First-principles data

EtSH adsorbed on β-Si3N4(0001) with 6.0 NH2 and 6.0 NH per nm², undissociated, 0.67 molecules/nm² / HSE06-D3//r2SCAN+rVV10 (remark: not checked against measurements) / adsorption energy E_ads (negative = exothermic) -0.46 eV
a-InZnO (In:Zn = 1:3), Zn atom (neighbours O at 1.94, 1.98 and 2.04 Å; H at 1.72 Å; nearest metal Zn at 2.60 Å; 1.72 Å from the defect) at interstitial H (charge -1; as H on metal; nearest metals Zn at 1.7 Å, Zn at 1.8 Å, Zn at 2.5 Å, Zn at 2.6 Å and Zn at 3.0 Å) / r2SCAN ΔSCF (remark: not checked against measurements; a learned potential made the glass; usually not the lowest form at this charge; includes a lasting rearrangement of the glass; without the cell's charged background, about 0.2 eV higher per unit of positive charge) / Zn 2p binding energy relative to the average for zinc in the defect-free film 0.29 eV
a-SiO2 slab with 4.1 surface OH per nm², reaction O-H* + CoCp2 → O-Co(C5H5)* + CpH (CoCp2 = bis(cyclopentadienyl)cobalt) at a full inhibitor layer of bis(dimethylamino)dimethylsilane (bound by SiMe2(NMe2)2 + H* → SiC4H12N* + C2H7N; 2.1 per nm²), surface cell area 1.45 nm² / HSE06-D3(BJ)//r2SCAN+rVV10 (remark: not checked against measurements; its electronic state is in doubt; one patch of a glass that a learned potential made; the slab has a lower form) / ΔEr for non-interacting reactants going to non-interacting products 0.84 eV
clean W(110) surface, reaction MoCp2H2 → C10H11Mo* + H* (by C-H scission; MoCp2H2 = bis(cyclopentadienyl)dihydridomolybdenum) at a full inhibitor layer of butanethiol (bound by BuSH → C4H9* + S* + ½ H2; 2.7 per nm²), surface cell area 1.48 nm² / r2SCAN+rVV10 (remark: not checked against measurements; the inhibitors move aside, over an unknown barrier) / adsorbed-product state energy with respect to the isolated reactants -1.86 eV
Si–Si bond cleavage in the silicon cluster model Si(OH)3-SiH3 by two HF molecules in aqueous solution, 3 extra explicit H2O, [preassociated etchant] = 1 M, associative mechanism / ωB97M-V/SMD//B3LYP-D4 (remark: this method missed its lab check; the change with temperature is unreliable) / Gibbs free energy barrier at 80 °C (largest rise from the reactants or any preceding minimum) 88.2 kJ mol⁻¹ / base-10 logarithm of the per-bond Eyring rate in s⁻¹ at 80 °C and a pre-associated etchant concentration of 1 mol L⁻¹ -0.2
first transition state in the aqueous cleavage of the B-O bond of B(OH)2-OSi(OH)3 (a cluster model of borosilicate glass) by HF with H3PO4, 3 further explicit waters, etchant at 1 mol/L, its parts already together, associative path; at this point: B-F forms / B3LYP-D4/C-PCM / B–O(leaving group) distance 1.389 Å / imaginary frequency (absolute value) 246 1/cm / incipient B–F bond length 1.945 Å / attack angle relative to the bond to the leaving group 97 deg
polar orthorhombic (Pca21) ZrO2 with Mg on 3.12% of the cation sites and compensating vacancies on 1.56% of the O sites, (001) film at -2% biaxial strain, one quasi-random Zr31MgO63 cell / r2SCAN+rVV10 (remark: not checked against measurements) / calculated band gap (counting any defect levels) 4.03 eV
amorphous Ga-Zn oxide (Ga:Zn = 1:2), O atom (bonded to 1 Ga and 3 Zn at 1.87 to 2.17 Å), defect-free, quenched sample 1 / HSE06 on r2SCAN geometries (remark: such values missed their lab check; a learned potential made the glass) / ¹⁷O quadrupole coupling constant (C_Q) 2.11 MHz
clean Mo(110) surface, bis(ethylcyclopentadienyl)ruthenium adsorbed on a full inhibitor layer of acetic acid (bound by AcOH → C2H3O* + O* + ½ H2; 3.9 per nm²), surface cell area 1.54 nm² / transition-state theory on rev-vdW-DF2//r2SCAN+rVV10 (remark: not checked against measurements; with estimated vibrations) / Arrhenius activation energy for molecular desorption (250 °C) 0.76 eV / common logarithm of k_des in s⁻¹ for the molecularly adsorbed species leaving intact at 150 °C 9.1 / common logarithm of k_des in s⁻¹ for the molecularly adsorbed species leaving intact at 250 °C 10.9 / common logarithm of k_des in s⁻¹ for the molecularly adsorbed species leaving intact at 350 °C 12.0
vacant N site near the interface of Si3N4 on both polar faces of GaN, amorphous Si3N4 on GaN(0001) (Ga face), interface no. 1, 1.5 Å from the interface into the Si3N4, nearest neighbours 1 Ga + 2 Si / HISS (remark: one site in one model; the defect moves or rebonds away from this site; the same calculation in HSE06 missed its lab check) / effective electron correlation energy, U_eff, of the defect in charge state 0 -0.71 eV
gaseous MnCpF, name: (cyclopentadienyl)fluoromanganese / ωB97M-V//ωB97X-D3(BJ) (remark: not checked against measurements; a ground state's spin is unsure; the ion may have a lower form) / adiabatic electron affinity EA_ad 0.15 eV / anion vertical detachment energy 1.31 eV
a-Al2O3 slab with 7.2 surface OH per nm², reaction Hf(OiPr)4 → Hf(OiPr)3* + OiPr* (Hf(OiPr)4 = tetraisopropoxohafnium), supercell area 2.22 nm², p_gas = 10 Pa / transition-state theory on HSE06-D3(BJ)//r2SCAN+rVV10 (remark: r2SCAN+rVV10 missed its lab check on sticking probabilities; a higher saddle may lie on the way; an unconfirmed saddle; includes a surface proton's move; one patch of a glass that a learned potential made; other bonds change too; the product can fall back, so it assumes a further step that takes 1 s; the saddle may be that of another motion; the slab has a lower form; with estimated vibrations) / log10 of the site-normalized net reaction rate in s⁻¹ at 150 °C, with competing channels neglected 1.6 / log10 of the site-normalized net reaction rate in s⁻¹ at 250 °C, with competing channels neglected 1.3 / log10 of the site-normalized net reaction rate in s⁻¹ at 350 °C, with competing channels neglected 1.1 / log10 of the site-normalized net reaction rate in s⁻¹ at 450 °C, with competing channels neglected 0.4
the reaction CH4* → CH3* + H* on Al/Ni-terminated NiAl(110) / optB88-vdW//rev-vdW-DF2 (remark: not checked against measurements) / reaction energy with each species adsorbed separately 0.72 eV
Hf2 Pd1 Sb3 [P-4m2], r2SCAN-relaxed structure / r2SCAN with spin–orbit coupling + Boltzmann transport with a constant mean free path (remark: the same calculation in r2SCAN missed its lab check; so anisotropic that a polycrystal's value can lie far from the mean) / low-field Hall coefficient R0 for H ∥ a at T = 295 K 7.09 ×10⁻¹⁰ m³/C / RH (ordinary, B → 0, B ∥ c, T = 295 K, negative if electron-like) 0.272 ×10⁻¹⁰ m³/C / orientationally averaged weak-field ordinary Hall coefficient at 295 K 4.82 ×10⁻¹⁰ m³/C
the reaction SiH2I* → SiHI* + H* on Si-terminated MnP-type RhSi(011) (axes b < a < c) / rev-vdW-DF2 / transition-state Si–H bond length for the bond being broken 2.39 Å / ν_imag of the transition state (magnitude, slab frozen) 446 1/cm / Q_ads^TS (Bader, net) 0.34 e / zero-point vibrational energy correction to the forward reaction barrier -0.07 eV
gaseous InHI, name: hydridoiodoindium / PBE0-D3(BJ)//ωB97X-D3(BJ) (remark: not checked against measurements; probably a little low, as the bonds to iodine come out too short) / E(neutral) − E(anion) with both at the neutral equilibrium geometry 1.65 eV / anion vertical detachment energy 2.46 eV